Simulation summary

Within DFT-r2SCAN, YCuSi (I4_1md) is found to have a ρλ product along the least favorable axis of 15.8 ×10⁻¹⁶ Ω m². Sc2Pt3Cu4 (C2/m) was studied in DFT-r2SCAN, where its Sc-3d N(E_F) per eV per Sc atom equals 0.59, its Pt-5d N(E_F) per eV per Pt atom equals 0.23 and its Cu-3d N(E_F) per eV per Cu atom equals 0.10.